Computed values

Compound  Symmetry  System  Theory  Result
rhombohedral SrCa3O4  R-3m, rhombohedral  -  r2SCAN  shear modulus of elasticity 74 GPa; Young modulus 182 GPa
tetragonal Al4Si  I4/m, tetragonal  B interstitial defect  r2SCAN  binding energy of an extra boron atom to the host lattice -1.25 eV; partial atomic volume of a single added B atom 15.1 Å3; change in the cell's net magnetic moment due to a single boron interstitial 0.00 μB
tetragonal Mg3CdTe4  P-4m2, tetragonal  -  r2SCAN+rVV10  formation energy -0.90 eV atom⁻¹
orthorhombic NaNi5Ge3  Cmcm, orthorhombic  (021) surface plane, slab: large  RPBE  adsorption energy of atomic hydrogen at the GGA-RPBE level -0.53 eV; adsorption energy of atomic sulfur at the GGA-RPBE level -1.36 eV; difference in energy of adsorption (H minus S) at the GGA-RPBE level 0.83 eV